Calculated properties

* ordered Cs0.5Rb0.5CdSb0.5P0.5 (P-3m1, no. 164): PET-OMat-S (machine-learned potential) C44 9.23 GPa, Poisson's ratio (Voigt–Reuss–Hill average) 0.234, polycrystalline longitudinal sound velocity 3.021 km/s, transverse elastic wave velocity in the polycrystal 1.780 km/s, Debye temperature ΘD from the average sound velocity 176.3 K
* Ba5Ga6 (P-6m2, no. 187): PET-OMat-S (machine-learned potential) C44 12.07 GPa, Poisson's ratio (Voigt–Reuss–Hill average) 0.255, polycrystalline longitudinal sound velocity 2.916 km/s, transverse elastic wave velocity in the polycrystal 1.673 km/s, Debye temperature ΘD from the average sound velocity 175.1 K